Simulation summary

Q: What does HSE06@PBE give for SiO2 [Ima2] (ε = +1.5% along [100], all other strain components zero)?
A: The theoretical electronic band gap is 7.43 eV.
Experimentally, unstrained SiO2 (amorphous, fused silica) has a band gap of 8.9 eV.